Computed values

Task: estimate the mBEEF result for Au_Ag in cubic AgHf2S4 (space group Fd-3m) (with 25% gold).
Answer: average DOS within approximately ±0.4 eV of the Fermi level 0.373 states/eV per atom

Task: estimate the r2SCAN+rVV10 result for O_S in hexagonal TiS (titanium monosulfide) (space group P-6m2) (1/18 substitution).
Answer: average DOS within approximately ±0.4 eV of the Fermi level 0.256 states/eV per atom